Simulation summary

HSE06 ΔSCF on r2SCAN geometries run on underdense amorphous InGaZnO4 of density 5.53 g/cm³, O atom (neighbours Ga at 1.81 Å (which has 4 O), Ga at 1.83 Å (4 O), In at 2.18 Å (6 O)), defect-free, quenched sample 5 (remark: not checked against measurements; a learned potential made the glass) finished: O 1s binding energy relative to the average for oxygen in the defect-free film = -0.13 eV